Calculated properties

## monoclinic MgCdZn2O4 [Pm]
PBE+D3(BJ) results
computed smallest direct gap: 0.891 eV

## rhombohedral ordered Ta0.25Nb0.75C [R-3m]
PBE results
mean density of states in a window of roughly ±0.2 eV centred on E_F: 0.362 states/eV per atom

## VW2MoSi8 [P4/mmm]
LDA results
mean density of states in a window of roughly ±0.4 eV centred on E_F: 0.224 states/eV per atom

## rhombohedral FeNiTi2O6 [R3]
PBE results
density: 4.887 g/cm³
average nearest-neighbor distance: 1.929 angstrom
lattice parameter a: 5.090 angstrom
c-axis lattice parameter: 13.91 angstrom
average distance from the Fe site to its 6 nearest neighbors: 2.099 angstrom

## orthorhombic BaGd2Te4 [Pnma]
PBE+U results
maximum spin magnetic moment on a single atom: 6.890 μB

## trigonal ZrCrN2 [P-3m1]
SevenNet-l3i5 (machine-learned potential) results
remark: not the ground state
minimum optical phonon frequency ω_min at the Γ point (imaginary modes negative): 134.7 cm-1

## Nb2MoWS8, sheet
PBE results
work function Φ: 5.99 eV

## rhombohedral ordered Al0.5In0.5N [R-3m], lattice parameters set to ScInN2 values
PBEsol results
average nearest-neighbor distance: 2.239 angstrom
average distance from the Al site to its 6 nearest neighbors: 2.192 angstrom

## tetragonal Mg3Sn2O5 [I4/mmm]
PBE results
remark: without LO-TO splitting
highest phonon wavenumber at q = 0 (without LO–TO splitting): 592 cm-1

## cubic V4AlSe8 [F-43m]
r2SCAN results
remark: doubtful: the average over energy may be far from the value at the Fermi level itself, and can even change the other way
electron spin polarization in an energy window around E_F: 25.53 %

## MoReS4, sheet, +6% biaxial strain in its plane
LDA results
work function Φ: 4.83 eV

## tetragonal scandium tantalate [I-4m2], uniaxially strained by -3% along [100]
AM05 results
reciprocal of the direction-averaged inverse hole effective mass: 1.859 m₀
E(ε) − E(0): 11.59 meV atom⁻¹
uniaxial stress (tension positive): -9.388 GPa